compound	symmetry	system	method	remark	result
YScAg4	P4/mmm	-	PBEsol	-	density of states N(E) averaged over approximately E_F ± 0.2 eV 0.431 states/eV per atom; Voigt–Reuss–Hill shear modulus 40.45 GPa; isotropic Young's modulus in the Voigt–Reuss–Hill (VRH) scheme 106.4 GPa; single-crystal elastic constant C11 120.0 GPa; single-crystal elastic constant C12 88.44 GPa; single-crystal elastic constant C13 71.76 GPa
InSn	I41/amd	(110) surface, 5.1 Å film	LDA	doubtful: it includes the strain energy of another functional's geometry	surface formation energy 0.6 J/m²
elpasolite Cs2NaCeCl6	-	-	PBEsol+SOC	doubtful: the moment doesn't fit the electron count, so bands are partly filled on this k-mesh	largest local magnetic moment (spin contribution) 0.932 μ_B; magnitude of the largest atomic orbital magnetic moment 0.674 μ_B
HfUN2	P4/mmm	-	r2SCAN	-	polycrystalline transverse sound velocity 3.108 km s⁻¹; Debye temperature from elastic constants 439.6 K